Calculated properties

Ra₂AcTaO₆ [R3̄, rhombohedral] was studied in hybrid DFT (HSE06), where its formation energy per atom equals -3.07 eV/atom.
Within DFT (r2SCAN), lithium metaarsenate (LiAsO₃) [Pnma, orthorhombic] is found to have a density ρ of 5.11 g/cm³, a formation energy ΔEcp relative to the most competing phases of 154 meV per atom and a cohesive energy per atom of 4.16 eV/atom. As measured, LiAsO3 (C2/c) has a density of 3.66 g/cm³ (single crystal, pycnometry).
Li₂Au₃Sn [P3̄m1, trigonal] was studied in isotropic Eliashberg theory in r2SCAN, where its superconducting Tc within the isotropic approximation to Eliashberg theory equals 1.6 K.
Within DFT (r2SCAN), CsTl₄Pb₃ [R3̄m, rhombohedral] is found to have a density ρ of 8.96 g/cm³, a cohesive energy per atom of 2.23 eV/atom and a density of states at the Fermi level of 0.527 per eV per atom.
NaLi₃O [R3m, rhombohedral] was studied in phonons alone in r2SCAN, at 300 K, where its electron λ_mfp (300 K, r2SCAN) equals 17.1 nm.
tetragonal perovskite strontium stannate was studied in DFT (r2SCAN), where its formation energy per atom equals -2.48 eV/atom.
Within DFT (r2SCAN), neodymium oxytungstate (Nd₂WO₆) [P2₁2₁2₁, orthorhombic] (remark: 4f levels left out) is found to have a computed Eg of 3.80 eV.
TiPd₃Zn₂H [P4/mmm, tetragonal] was studied in DFT (r2SCAN), where its magnetic moment per atom equals 0.00 μB per atom.
Within r2SCAN+rVV10, GaCl [Cmcm] (remark: without LO-TO splitting) is found to have a maximum zone-center phonon frequency (no LO-TO splitting) of 163 1/cm.
Within hybrid DFT (HSE06), Th₂N₂ClF [P4/nmm, tetragonal] is found to have a computed Eg of 3.84 eV.
CaAlSi [P6₃/mmc, hexagonal] was studied in r2SCAN+rVV10, where its density ρ equals 2.37 g/cm³, its formation energy ΔEcp relative to the most competing phases equals 18 meV per atom, its cohesive energy per atom equals 4.02 eV/atom and its density of states at the Fermi level equals 0.34 per eV per atom.
Within DFT (r2SCAN), Na₂Li₄Br₃Cl₃ [P1, triclinic] is found to have a static relative permittivity of 5.0.